Task: estimate the RPBE//rev-vdW-DF2 result for Ir(111) with adsorbed PF$_{3}$ (remark: the same calculation in rev-vdW-DF2 missed its lab check on binding energies).
Answer: harmonic-oscillator adsorption free energy at 10 Pa, 200 °C -0.03 eV, harmonic-oscillator adsorption free energy at 10 Pa, 300 °C 0.22 eV and harmonic-oscillator adsorption free energy at 10 Pa, 400 °C 0.47 eV

Q: What does RPBE ΔSCF on r2SCAN+rVV10 geometries give for an F atom (bonded to 3 Ru of the surface) of the adsorbed product of the step WF6 → WF5* + F* on clean Ru(0001) (adsorbate coverage of 0.99 per nm²) (remark: not checked against measurements; the product may have lower forms)?
A: The F 1s CLS vs. W-bonded F in gas-phase WF$_{6}$ (WF of the adsorbate-free surface added) is -5.12 eV.

Q: What does DFT (PBEsol) give for polar orthorhombic (Pca21) Hf0.5Zr0.5O2 with La on 6.25% of the cation sites and compensating vacancies on 1.56% of the O sites ((001) film at -2% biaxial strain, one quasi-random Hf15Zr15La2O63 cell) (remark: not checked against measurements)?
A: The tr(ε^S)/3 (static, relative) is 24.1, the static dielectric constant normal to the film at fixed strain is 27.1, the ε$_{∞}$ (mean) is 5.31, the clamped static relative permittivity along a (long axis) is 20.7, the ε$_{22}$^S (static) is 24.4 and the ε$_{cc}$(0) at fixed strain, c being the polar axis is 27.1.

Task: estimate the HSE06 on r2SCAN+rVV10 geometries result for wurtzite GaN with 25% Mg and 25% Zr on the cation sublattice (σ = 0, single SQS configuration, Ga$_{24}$Mg$_{12}$Zr$_{12}$N$_{48}$) (remark: this method missed its lab check).
Answer: calculated electronic band gap (counting any defect levels) 2.96 eV

Task: estimate the transition-state theory on HSE06-D3(BJ)//r2SCAN+rVV10 result for the reaction PH2C(CH3)3(g) → PHC(CH3)3* + H* (dissociative adsorption; PHC(CH3)3 goes to the In atom and H to the P atom) at two top atoms that surface each other across a trough (bare In and bare P) on adsorbate-free InP(110) (slab area 1.47 nm² per cell) (remark: r2SCAN+rVV10 missed its lab check on barriers).
Answer: log10 k for the surface reaction of the adsorbed reactant (k in s⁻¹, 400 °C) 8.2, log10 k for the surface reaction of the adsorbed reactant (k in s⁻¹, 550 °C) 9.0 and log10 k for the surface reaction of the adsorbed reactant (k in s⁻¹, 700 °C) 9.6

Q: What does transition-state theory on PBE0-D3(BJ)//ωB97M-V with Lindemann falloff give for the gas-phase reaction BH3 → BH + H2 (remark: the same calculation in ωB97M-V missed its lab check on main-group rates; the saddle lies below the separated products)?
A: The log10 k (s⁻¹) at 300 °C in 100 Pa N$_{2}$ is -22.4.

Task: estimate the transition-state theory on r2SCAN+rVV10 result for the reaction AlMe3 → AlMe2* + Me* (AlMe3 = trimethylaluminium) on amorphous HfO2 with 6.7 OH per nm² (1.19 nm² cell, gas at 10 Pa) (remark: this method missed its lab check on sticking probabilities; one patch of a glass that a learned potential made; the product can fall back, so it assumes a further step that takes 1 s; with estimated vibrations).
Answer: log₁₀ of the net reaction rate per surface site (s⁻¹) at 150 °C, side reactions ignored 1.0, log₁₀ of the net reaction rate per surface site (s⁻¹) at 250 °C, side reactions ignored 0.7, log₁₀ of the net reaction rate per surface site (s⁻¹) at 350 °C, side reactions ignored -1.3 and log₁₀ of the net reaction rate per surface site (s⁻¹) at 450 °C, side reactions ignored -3.2

Q: What does DD-PBE0 on r2SCAN geometries give for an extra Mo atom in OSG (SiCOH) in which one quarter of the bridges are CH$_{2}$ (mean over the most stable site of each cell) (remark: not checked against measurements; the glass is a bond-switching model)?
A: The trap level E$_{t}$ − E$_{v}$ (2+/3+) is 0.78 eV and the trap level E$_{t}$ − E$_{v}$ (+/2+) is 3.38 eV.

Q: What does r2SCAN-D4//ωB97X-D3(BJ) give for the dissociative attachment process e + (COF)$_{2}$ → F⁻ + OCFCO in the gas phase (parent molecule: oxalyl fluoride) (remark: not checked against measurements)?
A: The E$_{th}$ (thermochemical, 0 K) is 1.57 eV.

Q: What does BEEF-vdW on rev-vdW-DF2 geometries give for an ordered monolayer of the thiol C8H18S (R-SH → RS* + ½ H2, R = octyl) on clean Mo(110) (1-molecule cell, 4.77 molecules/nm²) (remark: not checked against measurements)?
A: The monolayer formation energy per molecule from the uncoated substrate and the vapor (negative values favorable) is -2.62 eV and the work function of the bare surface is 4.79 eV.

Q: What does harmonic transition-state theory on r2SCAN+rVV10//rev-vdW-DF2 give for the reaction AlF$_{2}$(a) → AlF(a) + F(a) on Al-terminated γ-TiAl(110) (remark: the same calculation in rev-vdW-DF2 missed its lab check on barriers; the slab's lower magnetic state isn't used)?
A: The log₁₀ of the forward rate constant k$_{f}$ (s⁻¹) at 200 °C is 5.5, the log₁₀ of the forward rate constant k$_{f}$ (s⁻¹) at 300 °C is 6.9, the log₁₀ of the forward rate constant k$_{f}$ (s⁻¹) at 400 °C is 7.8 and the log10 of the reverse rate coefficient in s⁻¹ per surface site at 300 °C, for unit coverages of the reacting species is 10.7.

Task: estimate the DD-PBE0 on HSE06 geometries result for As on N's site in wurtzite GaN [P63mc] (charge +1, spin 1/2, about C1 symmetry, nucleus: N with 4 Ga at 1.93 to 1.97 Å, 3.2 Å from the atom with the most spin).
Answer: ¹⁴N isotropic hyperfine coupling constant 8.04 MHz, ¹⁴N dipolar HFCC A$_{dip}$ (A∥ = A$_{iso}$ + 2A_dip) 4.71 MHz and net spin within the atom's Voronoi cell 0.090 electrons

Task: estimate the ωB97X-D3(BJ) result for the reactant complex of the gas-phase reaction Ru(dmpd)2 + Si(OH)4 → Ru(OSi(OH)3)(dmpd) + Hdmpd (singlet; second reactant: a molecular model of a silanol, in a model with no Si-H; surface modeled: silica; Hdmpd: 2,4-dimethyl-1,3-pentadiene, dmpd: 2,4-dimethylpentadienyl).
Answer: distance between the Ru and C atoms whose bond is broken in the reaction 2.16 angstrom, Mayer bond order of the reaction's scissile Ru–C bond 2.80, distance between the H and O atoms whose bond is broken in the reaction 0.98 angstrom, Mayer bond order of the reaction's scissile H–O bond 0.84, d(Ru–O) for the bond formed by the reaction 3.76 angstrom and ruthenium-oxygen bond order from Mayer analysis for the bond that the reaction forms 0.00

Q: What does r2SCAN + SOC give for C15 Bi$_{2}$Rb (crystal structure from r2SCAN) (remark: without dispersion, so weakly bound layers or chains may lie too far apart)?
A: The ρλ at constant λ is 21.5 ×10⁻¹⁶ Ω m².

Q: What does r2SCAN-D4/SMD//B3LYP-D4 give for the aqueous cleavage of the Si-O bond of Si(CH3)3-OSiH3 (a cluster model of a low-k organosilicate) by water (helped by NH4⁺) (3 additional explicit water molecules, 1 M etchant, direct pathway without adduct formation) (remark: this method missed its lab check)?
A: The Gibbs free energy barrier at 25 °C (largest rise from the reactants or any preceding minimum) is 117.4 kJ mol⁻¹ and the log10 of the pseudo-first-order Eyring rate constant per bond in s⁻¹ at 25 °C and 1 mol/L etchant is -7.8.

Task: estimate the transition-state theory on optB88-vdW//r2SCAN+rVV10 result for MoO2Cl2 adsorbed on a full inhibitor layer of butanethiol (bound by BuSH + OH* → C4H9S* + H2O; 4.1 per nm²), less one molecule per cell, on amorphous WO$_{3}$ with an OH density of 4.1 nm⁻², as a model of native W oxide (1.46 nm² slab cell, gas phase at 10 Pa) (remark: not checked against measurements; one patch of a glass that a learned potential made; with estimated vibrations).
Answer: common logarithm of the fraction of sites occupied by the intact molecule at equilibrium at 400 °C, disregarding reactions -6.6

Q: What does HSE06 (partly with r2SCAN force constants) + T-matrix and Boltzmann transport give for Si on the Ga site in monoclinic gallium oxide (Ga tetrahedral site, q = +1, defect density 1e20 cm⁻³, without phonon–carrier scattering, orientation-averaged) (remark: the same calculation in r2SCAN missed its lab check on dopants that give free carriers; the defect's scattering is probably a little low; probably a little high, from the phonon mesh)?
A: The κ$_{L}$ reduction at 300 K is 11 % and the increase in thermal resistivity at 300 K is 7.3 m K/kW.

Q: What does HSE06 (partly with r2SCAN force constants) + T-matrix and Boltzmann transport give for Ru on the Al site in zinc-blende aluminum arsenide (q = +1, no scattering by free electrons or holes) (remark: the same calculation in r2SCAN missed its lab check on dopants that give free carriers; the defect's scattering is probably a little low)?
A: The lattice thermal conductivity κ$_{L}$ (300 K, 1e17 defects/cm³) is 99.9 W/(m K), the phonon heat conductivity for 1 × 10¹⁸ defects per cubic centimetre at 300 K is 98.0 W/(m K), the lattice heat conductivity for 1 × 10¹⁹ defects per cubic centimeter at 300 K is 83.9 W/(m K), the phonon thermal conductivity at 300 K and a defect density of 1 × 10²⁰ cm⁻³ is 44.9 W/(m K) and the lattice thermal conductivity at 300 K for a defect concentration of 1 × 10²¹ cm⁻³ is 16.5 W/(m K).

Q: What does LAK on r2SCAN geometries give for a Zn atom (neighbours O at 1.86, 1.88 and 1.91 Å; nearest metal Ga at 3.06 Å; 4.62 Å from the defect) at an O vacancy (charge +1; the missing O was bonded to 1 Ga and 2 Zn; nearest metals Ga at 1.8 Å, Zn at 2.6 Å, Zn at 2.8 Å, In at 3.0 Å and Ga at 3.7 Å) in InGaZnO$_{4}$ (amorphous, low density, 4.75 g/cm³) (remark: a learned potential made the glass; this form is never the stable one in HSE06)?
A: The integrated s spin density within the atom's PAW sphere is 0.004 electrons, the α minus β p-electron population in the atom's PAW sphere is 0.003 electrons and the d contribution to the atomic spin moment inside the PAW sphere is 0.001 electrons.

Task: estimate the DFT (PBEsol) result for (N, F) co-doped rutile TiO$_{2}$ with 1 N and 1 F on O sites in 8 formula units (lowest-energy arrangement identified, zero stress, space group Cm (No. 8), axes of the ideal rutile cell with a ≤ b) (remark: the same calculation in PBEsol on the r2SCAN+rVV10 structure missed its lab check).
Answer: ion-clamped dielectric constant in the a direction 7.07, high-frequency relative permittivity ε$_{∞}$ in the b direction 7.07 and c-axis electronic dielectric constant 8.21

Task: estimate the DD-PBE0 on HSE06 geometries result for Cr on Si's site in alpha-quartz SiO2 [P3221] (charge 0, spin 1, about C2 symmetry, nucleus: O with 2 Si at 1.61 Å, 4.04 Å from the atom with the most spin, mean of 2 alike).
Answer: Fermi contact hyperfine coupling a$_{iso}$ of ¹⁷O -0.48 MHz, oxygen-17 anisotropic hyperfine constant b, defined by A∥ = a + 2b -0.21 MHz, ¹⁷O nuclear quadrupole coupling e²Qq/h -5.40 MHz and net spin within the atom's Voronoi cell 0.001 electrons

Task: estimate the r2SCAN meta-GGA result for an O atom (bonded to 2 In and 1 Ga; 3.88 Å from the defect) at interstitial H (charge +1; as a hydroxyl; nearest metals In at 2.5 Å, In at 2.5 Å, In at 3.0 Å, In at 3.0 Å and In at 3.0 Å) in amorphous indium gallium zinc oxide with an atomic ratio of In:Ga:Zn = 5:1:3 (remark: not checked against measurements; a learned potential made the glass; without the cell's charged background, about 0.2 eV higher per unit of positive charge; with the core hole its sign may differ).
Answer: O 1s binding energy shift in the initial-state approximation, relative to the O mean in the pristine film -0.52 eV and initial-state O 1s core-level shift (CLS) from the same atom's binding energy in the pristine structure 0.05 eV

Task: estimate the r2SCAN + T-matrix and Boltzmann transport result for interstitial O in 2H-aluminum nitride (q = -2, w/o free-carrier scattering, directional avg.) (remark: this method missed its lab check on dopants that give free carriers; the defect's scattering is probably a little low).
Answer: concentration of defects at which the phonon thermal conductivity at 300 K falls by 10% 2.9e+18 cm^-3 and concentration of defects at which the phonon thermal conductivity at 300 K falls by 50% 4.1e+19 cm^-3

Task: estimate the HSE06 ΔSCF on r2SCAN+rVV10 geometries result for a surface O atom (bonded to 4 Mg, and to Si of the adsorbate; 0.3 Å above the adsorbate-free surface's top heavy atom) beside reacted trisilylamine (rearranged) on clean (100) surface of MgO (adsorbate coverage of 0.71 per nm²) (remark: its lab check passed, but had no case like this; other products may be lower).
Answer: O 1s binding energy (referenced to the vacuum level of the adsorbate-free surface, calibrated to one measured line) 535.60 eV and O 1s core-level shift with respect to the substrate line 1.90 eV